{"formula": "strontium lanthanum copper oxide (Sr2La4Cu4O13)", "sg": "Cmmm, #65", "xc": "r2SCAN meta-GGA", "E_form [eV/atom]": -2.5}
{"formula": "Sc2Pt intermetallic", "sg": "Pnma, #62", "xc": "r2SCAN meta-GGA", "E_form [eV/atom]": -1.0}
{"formula": "As2GeSe4", "sg": "R-3m, #166", "xc": "HSE06+D3", "E_form [eV/atom]": -0.1}
{"formula": "indium molybdenum oxide (InMoO4)", "sg": "P-3m1, #164", "xc": "r2SCAN meta-GGA", "E_form [eV/atom]": -1.9}
{"formula": "Co5Pt4 intermetallic", "sg": "I4/mmm, #139", "xc": "r2SCAN meta-GGA", "E_form [eV/atom]": -0.1}
{"formula": "SnIr2Te2Se", "sg": "P21", "xc": "r2SCAN+rVV10", "E_form [eV/atom]": -0.4}
{"formula": "GeO6V2", "sg": "P-1, #2", "xc": "r2SCAN+U", "E_form [eV/atom]": -2.2}
{"formula": "Ge2P2Se6", "sg": "R-3, #148", "xc": "r2SCAN+rVV10", "E_form [eV/atom]": -0.2}
{"formula": "Sb2Sr10Te7", "sg": "I-4m2, #119", "xc": "r2SCAN+rVV10", "E_form [eV/atom]": -1.8}
{"formula": "copper tin iodide (Cu3Sn4I)", "sg": "R-3m, #166", "xc": "r2SCAN+rVV10", "E_form [eV/atom]": 0.0}
{"formula": "tungsten osmium carbide (WOs2C2)", "sg": "P63/mmc, #194", "xc": "r2SCAN meta-GGA", "E_form [eV/atom]": 0.3}
{"formula": "arsenic tritelluride (As2Te3)", "sg": "Pnn2, #34", "xc": "r2SCAN+rVV10", "E_form [eV/atom]": 0.0, "measured": "As2Te3 (C2/m): formation enthalpy -38 kJ/mol"}